## WMo3S8 (space group Imm2, no. 44), point defect Bi_Mo (site 1 of 2), 1 out of 6
LDA results
remark: doubtful: it includes the strain energy of another functional's geometry
energy of substitution: 6.78 eV

## beta-Si3N4 (space group P6_3/m, no. 176), (0001)-oriented surface, film thickness 7.3 Å
PBEsol results
electron affinity: 4.04 eV
lab value: Si3N4 (amorphous): electron affinity = 2.1 eV

## Cd5Zn2SSe6 (space group R3m, no. 160), point defect V_Cd⁰ (site 5 of 5), 42-site supercell, all Δμ = 0 relative to the elemental phases
r2SCAN results
formation energy E_f: 3.71 eV

## InGaS3 (space group R3c, no. 161)
PBE results
incompressibility: 75 GPa

## ε-InSe (space group P-6m2, no. 187), nanosheet, 2L
PBEsol+D3(BJ) results
IP: 5.62 eV

## Ge3Si (space group P63mc), (10-10) surface, 6.9 Å film, hydrogen-capped
PBEsol results
nucleus-to-nucleus film thickness excluding hydrogen atoms: 5.676 Å
smallest separation between two non-hydrogen atoms: 2.390 Å

## Sn2Sb2SeTe4 (space group Cm, no. 8), (010)-oriented surface, film thickness 12.2 Å
r2SCAN results
IP: 4.41 eV

## InGaAl2N4 (space group I-4), (100) surface, 9.0 Å film
LDA results
IP: 5.00 eV

## Nb2W3S5Se5 (space group Cm, no. 8), nanosheet, 2L
r2SCAN results
remark: doubtful
total density of states (TDOS) at EF: 0.280 states/eV per atom

## EuGe2-type CaSi2
PBE results
density of states within about 0.4 eV of the Fermi energy: 0.190 states/eV per atom

## HfSTe (space group P3m1)
PBE results
density of states within about 0.2 eV of the Fermi energy: 0.174 states/eV per atom
Fermi-surface average of vF: 3.682 10⁵ m/s

## HfTiSi4 (space group Amm2, no. 38), point defect Ti_Si⁰ (site 3 of 4), 30-site supercell
PBEsol results
density of states within about 0.4 eV of the Fermi energy: 0.379 states/eV per atom

## Hf2SnGeO8 (space group I-4m2, no. 119)
PBEsol results
length of lattice vector a: 6.726 Å
unit-cell edge length c: 6.519 Å
mass per unit volume: 7.615 g/cc
mean nearest-neighbor separation: 1.890 Å
mean separation ⟨d⟩ between germanium and its 4 closest neighbors: 1.765 Å

## SnGe2N4 (space group P2_1/m, no. 11)
PET-OMAD-S (machine-learned potential) results
cell volume per atom: 13.7 Å3/atom

## Ni3Fe (space group Pmmn, no. 59), (100)-oriented surface, film thickness 8.0 Å
PBEsol results
mean nearest-neighbor separation: 2.426 Å
vertical distance between the film's topmost and bottommost nuclei: 5.990 Å
shortest interatomic distance: 2.420 Å

## PbF4 (space group I4/mmm, no. 139), nanosheet, 3L
r2SCAN+D3(BJ) results
electron affinity: 8.27 eV